Calculated properties

Sc at the Ca position in CaCu2O3 (space group Pmmn) (1 out of 8) was studied in HSE06 (remark: doubtful: the cells may differ in a second way, such as a distortion that only some of them made, so their differences needn't come from the stated change), where its electronic DOS in a window of about ±0.4 eV centered on the Fermi energy equals 0.142 states/eV per atom.
ZnInGeAs3 (010) (space group Cm) (t_film = 4.1 Å) was studied in HSE06, where its calculated band gap equals 1.86 eV.
A 2D sheet of AgCuS6 (space group C2/m) (2-layer) was studied in HISS, where its calculated band gap equals 0.00 eV.
Mn at the Ru position in OsRuP4 (space group P2/m) (1 out of 8) was studied in PET-OMat-S (machine-learned potential), where its ΔE_sub equals 0.53 eV.
Within r2SCAN+D3(BJ)-ATM, KInS (space group Cmcm) is found to have a calculated energy separation between the highest filled and lowest empty states of 0.000 eV.
Within vdW-DF3-opt2, Te at the Se position in TiNbSe (space group P4/nmm) (1 out of 8) is found to have an electronic DOS in a window of about ±0.4 eV centered on the Fermi energy of 0.668 states/eV per atom.
A 2D sheet of CaOCl (space group C2/m) (3-layer) was studied in rVV10, where its ionisation energy equals 7.49 eV.
Within HSE06, Si substituting for Sb (site 2 of 3) in In5As2Sb3 (space group Cm) (1 in 9) (remark: doubtful) is found to have a ΔE_sub of 1.48 eV.
2H-CrS2 (space group P63/mmc) was studied in PBEsol+DMFT, where its largest local d moment surviving at long times in the paramagnet equals 0.104 μB and its max. instantaneous d moment equals 1.956 μB.
F at the O position (next to 1 Sc and 2 V) in Sc2V3O8 (space group C2/m) (1 out of 16) was studied in HSE06, where its total spin magnetic moment of the cell equals 11 μB and its largest on-site spin moment equals 1.619 μB.
Rb2CuTaSe4 (010) (space group Fddd) (t_film = 10.4 Å) was studied in HISS, where its calculated lowest direct bandgap equals 2.598 eV.
BaZrN2 (space group I-42d) was studied in SevenNet-l3i5 (machine-learned potential) (remark: doubtful: it relaxed to a cell whose proportions differ from the given one's by over 8%), where its Voigt–Reuss–Hill shear modulus equals 22.54 GPa, its E_Hill equals 61.88 GPa, its elastic modulus C11 equals 137.9 GPa, its elastic modulus C12 equals 68.61 GPa, its elastic modulus C13 equals 77.43 GPa and its elastic modulus C33 equals 74.04 GPa.
A neutral C vacancy defect in MgB2C2 (space group Pnnm) (60-atom simulation cell) was studied in r2SCAN, where its average outward breathing displacement of the defect's nearest neighbours equals 0.024 Å and its maximum host-atom displacement equals 0.163 Å.
Within HSE12s, the (10-10) surface of Al5Si (space group P-62m) (12.7 Å film) is found to have a work function φ of 4.24 eV.
Rh2AgZn3 (010) (space group Cmmm) (t_film = 19.0 Å) was studied in PBEsol, where its work function φ equals 4.85 eV.
Within r2SCAN, a thin (001)-oriented layer of VPt3 (~9 Å slab cut parallel to {0001} of the hexagonal parent structure, with Rh occupying the outermost Pt sites) is found to have an electronic DOS in a window of about ±0.2 eV centered on the Fermi energy of 1.141 states/eV per atom.